With PBEsol, we obtain for the band of the O-H stretch of weakly hydrogen-bonded OH bonded to Si (the higher in wavenumber of 2 such; 2 modes per cell) at the reacting site before the step O-H* + Hf(MeCp)2Me(OMe) → O-Hf(MeCp)2(OMe)* + CH4 on alpha-cristobalite SiO2 (101) surface carrying 4.9 × 10¹⁴ single silanols/cm² (cell area 1.6 nm²) (remark: not checked against measurements; rough, from few k-points) an infrared intensity (per cell, summed over both in-plane directions) of 790 km/mol.